DFT results

In2NpBr8 (C2/m) | r²SCAN+rVV10 shifted to the HSE06 gap | theoretical absorption onset relative to the band gap: 0.33 eV | threshold energy for direct absorption of 10 per micrometer: 3.88 eV | absorption coefficient at 589 nm from direct transitions: 0.00 per μm | limiting efficiency of a 0.5-micrometre-thick solar cell based on the direct absorption spectrum: 9.6 %